We ran transition-state theory on optB88-vdW//r2SCAN+rVV10 on HfCl4 adsorbed on a full inhibitor layer of (dimethylamino)trimethylsilane (bound by SiMe3(NMe2) + H* → SiC3H9* + C2H7N; 3.0 per nm²), less one molecule per cell, on hydroxylated monoclinic ZrO2(-111), with 4.5 bridging OH per nm² (1.33 nm² cell, gas at 10 Pa) (remark: not checked against measurements; with estimated vibrations) and found that its log10 θeq of the intact molecule at 250 °C, neglecting reactions is 0.0.

When bis(ethylbenzene)molybdenum adsorbed on a-SiO2 with an OH site density of 4.1 sites/nm² (1.45 nm² cell, gas at 10 Pa) is calculated with transition-state theory on ωB97M-V//r2SCAN+rVV10 (remark: not checked against measurements; one patch of a glass that a learned potential made; the slab has a lower form), the log10 θeq of the intact molecule at 250 °C, neglecting reactions is -2.7.

We ran transition-state theory on optB88-vdW//r2SCAN+rVV10 on tetrakis(dimethylamido)hafnium adsorbed on a full inhibitor layer of ethanol (bound by EtOH → C2H5O* + ½ H2; 6.7 per nm²) on clean TiN(100) surface (1.78 nm² cell, gas at 10 Pa) (remark: not checked against measurements; with estimated vibrations) and found that its log10 θeq of the intact molecule at 250 °C, neglecting reactions is -8.8.

When MoCl5 adsorbed on a full inhibitor layer of CF3C2H4SH (bound by CF3C2H4SH + OH* → C3H4SF3* + H2O; 2.7 per nm²), less one molecule per cell, on amorphous Al2O3 with 7.2 OH per nm² (1.11 nm² cell, gas at 10 Pa) is calculated with transition-state theory on r2SCAN+rVV10 (remark: not checked against measurements; one patch of a glass that a learned potential made; the slab has a lower form; with estimated vibrations), the log10 θeq of the intact molecule at 400 °C, neglecting reactions is -1.5.

We ran transition-state theory on optB88-vdW//r2SCAN+rVV10 on MoCl5 adsorbed on a full inhibitor layer of HCOOH (bound by HCOOH → CHO2* + ½ H2; 7.2 per nm²), less one molecule per cell, on bare (110) face of molybdenum (1.54 nm² cell, gas at 10 Pa) (remark: not checked against measurements; with estimated vibrations) and found that its log10 θeq of the intact molecule at 400 °C, neglecting reactions is 0.0.

We ran transition-state theory on optB88-vdW//r2SCAN+rVV10 on bis(ethylcyclopentadienyl)ruthenium adsorbed on a full inhibitor layer of 1,3-dimethylimidazol-2-ylidene (bound by IMe → C5H7N2* + ½ H2; 3.8 per nm²) on bare (0001) face of ruthenium (1.57 nm² cell, gas at 10 Pa) (remark: not checked against measurements; with estimated vibrations) and found that its log10 θeq of the intact molecule at 250 °C, neglecting reactions is -7.2.

We ran transition-state theory on optB88-vdW//r2SCAN+rVV10 on (cyclopentadienyl)tris(dimethylamido)hafnium adsorbed on a full inhibitor layer of C6H6 (bound by C6H6 → C6H5* + ½ H2; 2.7 per nm²), less one molecule per cell, on bare (110) face of tungsten (1.48 nm² cell, gas at 10 Pa) (remark: not checked against measurements; with estimated vibrations) and found that its log10 θeq of the intact molecule at 250 °C, neglecting reactions is -2.7.

When HfCl4 adsorbed on a full inhibitor layer of CF3COOH (bound by CF3COOH + NH2* → C2O2F3* + NH3; 3.4 per nm²), less one molecule per cell, on amorphous Si3N4 with 4.3 NH2 and 4.3 NH per nm² (1.16 nm² cell, gas at 10 Pa) is calculated with transition-state theory on r2SCAN+rVV10 (remark: not checked against measurements; one patch of a glass that a learned potential made; the slab has a lower form; with estimated vibrations), the log10 θeq of the intact molecule at 250 °C, neglecting reactions is -3.9.

We ran transition-state theory on optB88-vdW//r2SCAN+rVV10 on tricarbonyl(trimethylenemethane)ruthenium adsorbed on a full inhibitor layer of acetic acid (bound by AcOH + OH* → C2H3O2* + H2O; 3.9 per nm²) on a-Ta2O5 with an OH site density of 4.7 sites/nm² (1.27 nm² cell, gas at 10 Pa) (remark: not checked against measurements; one patch of a glass that a learned potential made; the slab has a lower form; with estimated vibrations) and found that its log10 θeq of the intact molecule at 250 °C, neglecting reactions is -4.6.

When (cyclopentadienyl)tris(dimethylamido)hafnium adsorbed on amorphous WO3 with 4.1 OH per nm² (a model of tungsten's native oxide) (1.46 nm² cell, gas at 10 Pa) is calculated with transition-state theory on r2SCAN+rVV10 (remark: not checked against measurements; one patch of a glass that a learned potential made), the log10 θeq of the intact molecule at 250 °C, neglecting reactions is -1.8.

When (cyclopentadienyl)tris(dimethylamido)hafnium adsorbed on a full inhibitor layer of trimethoxy(propyl)silane (bound by Si(nPr)(OMe)3 + H* → SiC5H13O2* + CH4O; 2.5 per nm²), less one molecule per cell, on a-HfO2 with an OH site density of 6.7 sites/nm² (1.19 nm² cell, gas at 10 Pa) is calculated with transition-state theory on ωB97M-V//r2SCAN+rVV10 (remark: not checked against measurements; one patch of a glass that a learned potential made; with estimated vibrations), the log10 θeq of the intact molecule at 250 °C, neglecting reactions is -4.7.

When MoCl5 adsorbed on a full inhibitor layer of 3-hexyne (bound by hexyne + H* → C6H11*; 2.7 per nm²) on amorphous MoO3 with 4.1 OH per nm² (a model of molybdenum's native oxide) (1.46 nm² cell, gas at 10 Pa) is calculated with transition-state theory on r2SCAN+rVV10 (remark: not checked against measurements; one patch of a glass that a learned potential made; with estimated vibrations), the log10 θeq of the intact molecule at 400 °C, neglecting reactions is -8.4.

When (cyclopentadienyl)tris(dimethylamido)hafnium adsorbed on a full inhibitor layer of pivalic acid (bound by tBuCOOH → C5H9O2* + ½ H2; 3.4 per nm²), less one molecule per cell, on bare (111) face of copper (1.48 nm² cell, gas at 10 Pa) is calculated with transition-state theory on r2SCAN+rVV10 (remark: not checked against measurements; the inhibitors move aside, over an unknown barrier; with estimated vibrations), the log10 θeq of the intact molecule at 250 °C, neglecting reactions is -3.4.

When tricarbonyl(trimethylenemethane)ruthenium adsorbed on a full inhibitor layer of acetylacetone (enol) (bound by Hacac + OH* → C5H7O2* + H2O; 2.0 per nm²) on a-TiO2 with an OH site density of 4.1 sites/nm² (1.46 nm² cell, gas at 10 Pa) is calculated with transition-state theory on ωB97M-V//r2SCAN+rVV10 (remark: not checked against measurements; one patch of a glass that a learned potential made; with estimated vibrations), the log10 θeq of the intact molecule at 250 °C, neglecting reactions is -6.0.

When MoCl5 adsorbed on a full inhibitor layer of butylphosphonic acid (bound by BuPO3H2 + OH* → PC4H10O3* + H2O; 5.6 per nm²), less one molecule per cell, on Cu2O(100) with a bridging OH density of 5.6 nm⁻², as a model of the native oxide on Cu (1.43 nm² cell, gas at 10 Pa) is calculated with transition-state theory on optB88-vdW//r2SCAN+rVV10 (remark: not checked against measurements; its electronic state is in doubt; the adsorbed precursor is ionized, so this holds only at about one per cell; the reference layer relaxed to a lower form; with estimated vibrations), the log10 θeq of the intact molecule at 400 °C, neglecting reactions is -3.9.

We ran transition-state theory on r2SCAN+rVV10 on MoO2Cl2 adsorbed on a full inhibitor layer of trimethoxy(propyl)silane (bound by Si(nPr)(OMe)3 → SiC6H15O3* + ½ H2; 1.8 per nm²) on bare (111) face of platinum (1.67 nm² cell, gas at 10 Pa) (remark: not checked against measurements; with estimated vibrations) and found that its log10 θeq of the intact molecule at 400 °C, neglecting reactions is -9.0.